First-principles data

clean Cu(111) surface, O atom (bonded to C; O-C 1.17 Å; one of 6 alike) of intact adsorbed Co2(CO)8, adsorbed at an areal density of 1.14/nm²
functional: r²SCAN+rVV10
remark: at best metastable, as a reacted form is lower
Δz above the uppermost heavy atom of the adsorbate-free surface: 2.6 Å